Calculated properties

jeremejevite Al6(BO3)5F3 / r²SCAN / band center of the strongest IR absorption: 1316 cm⁻¹ / absolute infrared intensity of the most intense band: 5601 km/mol / total infrared intensity: 23149 km/mol / highest longitudinal-optic (LO) polar mode frequency: 1446 cm⁻¹
Sr(HSeO3)2 [P-1] / r²SCAN+rVV10 and r²SCAN / band center of the strongest IR absorption: 3282 cm⁻¹ / absolute infrared intensity of the most intense band: 2053 km/mol / total infrared intensity: 8056 km/mol / highest longitudinal-optic (LO) polar mode frequency: 3318 cm⁻¹
rhombohedral TlBe2(BO3)F2 [R32] / r²SCAN / band center of the strongest IR absorption: 1306 cm⁻¹ / absolute infrared intensity of the most intense band: 2125 km/mol / total infrared intensity: 6055 km/mol / highest longitudinal-optic (LO) polar mode frequency: 1384 cm⁻¹
monoclinic CaLaAgTe3 [P21/m] / r²SCAN+rVV10 and r²SCAN / band center of the strongest IR absorption: 164 cm⁻¹ / absolute infrared intensity of the most intense band: 276 km/mol / total infrared intensity: 1297 km/mol / highest longitudinal-optic (LO) polar mode frequency: 214 cm⁻¹
MgAl2SiN4 [I-42m] / r²SCAN / band center of the strongest IR absorption: 679 cm⁻¹ / absolute infrared intensity of the most intense band: 3080 km/mol / total infrared intensity: 8330 km/mol / highest longitudinal-optic (LO) polar mode frequency: 964 cm⁻¹
ferroelectric sodium nitrite / r²SCAN / band center of the strongest IR absorption: 1247 cm⁻¹ / absolute infrared intensity of the most intense band: 973 km/mol / total infrared intensity: 1253 km/mol / highest longitudinal-optic (LO) polar mode frequency: 1385 cm⁻¹
SrSi7N10 [Pc] / r²SCAN / band center of the strongest IR absorption: 941 cm⁻¹ / absolute infrared intensity of the most intense band: 2272 km/mol / total infrared intensity: 22240 km/mol / highest longitudinal-optic (LO) polar mode frequency: 1218 cm⁻¹
orthorhombic SrLuCuS3 [Cmcm] / r²SCAN / band center of the strongest IR absorption: 191 cm⁻¹ / absolute infrared intensity of the most intense band: 669 km/mol / total infrared intensity: 1957 km/mol / highest longitudinal-optic (LO) polar mode frequency: 300 cm⁻¹
orthorhombic Ca2MgSb2 [Cmc21] / r²SCAN+rVV10 and r²SCAN / band center of the strongest IR absorption: 158 cm⁻¹ / absolute infrared intensity of the most intense band: 421 km/mol / total infrared intensity: 1570 km/mol / highest longitudinal-optic (LO) polar mode frequency: 290 cm⁻¹
monoclinic Ba3Cu2Al2F16 [P21] / r²SCAN and HSE06 / band center of the strongest IR absorption: 606 cm⁻¹ / absolute infrared intensity of the most intense band: 490 km/mol / total infrared intensity: 5877 km/mol / highest longitudinal-optic (LO) polar mode frequency: 725 cm⁻¹
yttrium gallium garnet (Y3Ga5O12) / r²SCAN / band center of the strongest IR absorption: 324 cm⁻¹ / absolute infrared intensity of the most intense band: 4911 km/mol / total infrared intensity: 13957 km/mol / highest longitudinal-optic (LO) polar mode frequency: 717 cm⁻¹
monoclinic BaCu2(AsO4)2 [P21/c] / r²SCAN and HSE06 / band center of the strongest IR absorption: 773 cm⁻¹ / absolute infrared intensity of the most intense band: 1369 km/mol / total infrared intensity: 6997 km/mol / highest longitudinal-optic (LO) polar mode frequency: 880 cm⁻¹
BaLaInO4 [P21/c] / r²SCAN / band center of the strongest IR absorption: 263 cm⁻¹ / absolute infrared intensity of the most intense band: 1287 km/mol / total infrared intensity: 5559 km/mol / highest longitudinal-optic (LO) polar mode frequency: 647 cm⁻¹
orthorhombic YRhO3 [Pnma] / r²SCAN / band center of the strongest IR absorption: 576 cm⁻¹ / absolute infrared intensity of the most intense band: 567 km/mol / total infrared intensity: 3283 km/mol / highest longitudinal-optic (LO) polar mode frequency: 655 cm⁻¹
orthorhombic C6H4Cu2N2S2 [Ama2] / r²SCAN+rVV10 and r²SCAN / band center of the strongest IR absorption: 2137 cm⁻¹ / absolute infrared intensity of the most intense band: 714 km/mol / total infrared intensity: 1916 km/mol / highest longitudinal-optic (LO) polar mode frequency: 3214 cm⁻¹
hexagonal LaHBr2 [P63/mmc] / r²SCAN+rVV10 and r²SCAN / band center of the strongest IR absorption: 1019 cm⁻¹ / absolute infrared intensity of the most intense band: 3891 km/mol / total infrared intensity: 4254 km/mol / highest longitudinal-optic (LO) polar mode frequency: 1124 cm⁻¹